Calculated properties

r2SCAN+rVV10 gives the reaction Al-O + NH3 → Al-NH2 + H-O of one molecule with one Al-O bond in non-crystalline LaAlO$_3$ (at one 1.81 Å bond picked as typical, with the attacked Al bonded to 4 O, and the leaving O to 2 Al and 2 La at angles of 94°, 97° and 158° to the bond, with the molecule beside it, before it reacts) (remark: a learned potential made the glass; other bonds change too) an Al–O distance (attacked atom to leaving atom) of 1.80 Å, a d(Al–N) between the attacked atom and the N from the molecule of 3.10 Å, a N(molecule)–H(transferred) distance of 1.02 Å and a distance between the leaving O and the transferred H of 1.66 Å.